Calculated properties

crystal, space group, system, method, result
orthorhombic BaCl2, Pnma, "Te substituting for Cl (12-fold site), 12.5% Te", PBE+D3, net magnetic moment of the simulation cell (spin only) 1 μB; largest atomic spin magnetic moment 0.424 μB
Pb4S3Se, R-3m, "(10-10) surface, 3.7 Å film", DFT (PBE), valence band maximum below the vacuum level 4.57 eV
SbNiO₃, No. 146, "neutral antisite antimony on the nickel sublattice (site 1 of 2), 40 atoms per supercell, pure elements as reference", r2SCAN meta-GGA, energy of formation 2.92 eV
SnS, No. 62, "(110) face, thickness t = 5.6 Å", WC, surface energy per unit area 0.55 J/m2